tetragonal ZrNbPd14 (#123) | DFT (r2SCAN) | electron occupation of the 4d subshell per zirconium atom: 2.7 | normalized first moment of the occupied Zr 4d projected density of states about EF: -3.24 eV | electron occupation of the 4d subshell per niobium atom: 3.9 | normalized first moment of the occupied Nb 4d projected density of states about EF: -3.24 eV | electron occupation of the 4d subshell per palladium atom: 9.3 | normalized first moment of the occupied Pd 4d projected density of states about EF: -2.73 eV
tetragonal TiNbMnCo (#99) | DFT (r2SCAN) | mean atoms-in-molecules (AIM) basin volume for Ti: 9.9 Å³ | mean atoms-in-molecules (AIM) basin volume for Nb: 14.3 Å³ | mean atoms-in-molecules (AIM) basin volume for Mn: 15.1 Å³ | mean atoms-in-molecules (AIM) basin volume for Co: 15.7 Å³
NbPN3 (Amm2) | DFT (r2SCAN) | elastic stiffness constant C44: 38.2 GPa | elastic stiffness constant C55: 63.9 GPa | elastic stiffness constant C66: 99.7 GPa
rhombohedral CsTl(SeO4)2 (#148) | DFT (r2SCAN) | Eg (r2SCAN, no SOC): 2.73 eV
orthorhombic Nb2Pd8As (#71) | DFT (r2SCAN) | volume-normalized absorption cross section of a small nanosphere in water (400–700 nm): 9.9 μm²/μm³ | volume-normalized absorption cross section of a small nanosphere in water (700–1350 nm): 3.9 μm²/μm³
triclinic Sr16Co2Fe6Mo8O45 (#1) | r2SCAN+U | μ_0M_s: 0.21 T
tetragonal YCuZnGe2 (#119) | DFT (r2SCAN) | electron occupation of the 4s subshell per germanium atom: 1.4 | normalized first moment of the occupied Ge 4s projected density of states about EF: -9.75 eV | electron occupation of the 4p subshell per germanium atom: 3.4 | normalized first moment of the occupied Ge 4p projected density of states about EF: -4.00 eV
orthorhombic YHfPt (#62) | DFT (r2SCAN) | L* value: 73 | CIELAB a*: 2 | b* coordinate in CIELAB colour space: 8 | C* (CIELAB color): 8